We ran PBE+U on Co3K2Rb2O6 [C2/m, No. 12] and found that its maximum spin magnetic moment on a single atom is 1.740 μB.
We ran rVV10+U on VTiO4 [Imm2, No. 44] and found that its maximum spin magnetic moment on a single atom is 0.814 μB.
When Sn2FeSr2O7 [P-421m, No. 113] is calculated with PBE+U, the maximum spin magnetic moment on a single atom is 3.710 μB.
We ran r²SCAN on In3FeO6 [Pc] and found that its maximum spin magnetic moment on a single atom is 4.120 μB.